First-principles data

r²SCAN+rVV10 with HSE06 band edges run on Co(0001) [P63/mmc] on RbNdSe2(0001) [R-3m] (remark: this method failed a lab check: a barrier's change between two metals on one substrate; 4f levels left out) finished: Schottky barrier height for electrons = 2.45 eV, Schottky barrier height for holes = 0.06 eV